| formula | case | theory | remark | result |
|---|---|---|---|---|
| free-standing (011) slab of polar orthorhombic (Pca21) Hf₀.₅Zr₀.₅O₂ with 8 cation layers | polar axis c, Hf and Zr in alternate planes, with 1 × (O replaced by N on the positive face and H⁺ added on the negative face) per 37 Å² cell | r2SCAN+rVV10 | not checked against measurements | average bond distance in metal layer 7 counting from the positively polarised surface 2.146 Å; average bond distance in metal layer 8 counting from the positively polarised surface 2.087 Å |
| free-standing rutile (P42/mnm) TiO₂(001) slab with 10 cation layers | 2×2 supercell, 12 H₂O adsorbed on each surface per 84 Å² cell | r2SCAN+rVV10 | not checked against measurements; some molecules are loosely bound and turn easily; sensitive to the arrangement of H | average bond length in cation layer 7 from the surface with the higher vacuum level 1.953 Å; average bond length in cation layer 8 from the surface with the higher vacuum level 1.951 Å; average bond length in cation layer 9 from the surface with the higher vacuum level 1.947 Å; average bond length in cation layer 10 from the surface with the higher vacuum level 1.936 Å |
| free-standing (011) slab of polar orthorhombic (Pca21) HfO₂ with 8 cation layers | polar axis: c, adsorbed H₂O: 1 per face, cell area: 37 Å² | r2SCAN+rVV10 | not checked against measurements | average bond distance in metal layer 7 counting from the positively polarised surface 2.122 Å; average bond distance in metal layer 8 counting from the positively polarised surface 2.087 Å |
| free-standing (101) slab of polar orthorhombic (Pca21) ZrO₂ with 8 cation layers | polarization along c, 2 OH⁻ adsorbed on the positive surface and 2 H⁺ on the negative surface per 37 Å² cell | r2SCAN+rVV10 | not checked against measurements; it may have no barrier to the lower form; only metastable | average bond distance in metal layer 7 counting from the positively polarised surface 2.134 Å; average bond distance in metal layer 8 counting from the positively polarised surface 2.087 Å |
| isolated AlN(0001) slab of 7 cation planes built from the P6_3mc wurtzite phase | uncovered surfaces | r2SCAN+rVV10 | not checked against measurements; it may have no barrier to the lower form; only metastable | average bond distance in metal layer 7 counting from the positively polarised surface 1.841 Å |
| a free-standing (0001) film of 7 cation layers cut from wurtzite (P63mc) ZnO | bare | r2SCAN+rVV10 | not checked against measurements | average bond distance in metal layer 7 counting from the positively polarised surface 1.914 Å |